Simulation summary

Al4HfZr2C6 [R-3m], neutral Al-on-Hf antisite, 52-atom cell
functional: HSEsol
density of states N(E) averaged over approximately EF ± 0.4 eV: 0.131 states/eV per atom

monoclinic Ca5Pt2 [C2/c]
functional: PBEsol
density of states N(E) averaged over approximately EF ± 0.4 eV: 0.543 states/eV per atom